r2SCAN+U gives Ca1 Fe1 O8 P2 Sr1 in P-1 a weight fraction released as O2 in the first step of 2.8 %. r2SCAN+U predicts that Co3(AsO4)2 in P-1 has a weight fraction released as O2 in the first step of 4.7 %.